First-principles data

We ran DFT-r2SCAN on Na3AuH4 (space group Pmn21) and found that its convex hull distance ΔE_hull is 39 meV per atom, its atomisation energy per atom is 2.22 eV/atom, its ρ is 3.85 g/cm3 and its DFT+SOC formation energy is -0.232 eV/atom.